Calculated properties

- amorphous InGaZnO4, O atom (neighbours Ga at 1.87 Å (which has 4 O), Zn at 1.97 Å (4 O), Zn at 2.18 Å (3 O), In at 2.18 Å (4 O); 2.68 Å from the defect) at an O vacancy holding one H (charge 0; as H on metal; the missing O was bonded to 1 In and 3 Zn; nearest metals Zn at 1.7 Å, Zn at 1.9 Å, Zn at 2.6 Å, In at 2.7 Å and Ga at 3.2 Å): r²SCAN (remark: not checked against measurements; a learned potential made the glass; this form is never the stable one in HSE06) ¹⁷O isotropic hfcc -67.5 MHz, oxygen-17 principal hyperfine parameter A of smallest magnitude -56.0 MHz, ¹⁷O hyperfine coupling A<sub>yy</sub> (intermediate-magnitude principal value) -56.1 MHz, ¹⁷O hyperfine coupling A<sub>zz</sub> (largest-magnitude principal value) -90.3 MHz